First-principles data

compound	space group	case	method	remark	result
MnAu14Ge	Amm2	neutral Au vacancy (site 5 of 7), 32-atom cell	HSE	doubtful	M_tot per cell 8.879 μB
CsH4KPd	I-4m2, #119	(100) face, 12.1 Å film	r²SCAN	-	E_surf 0.15 J m-2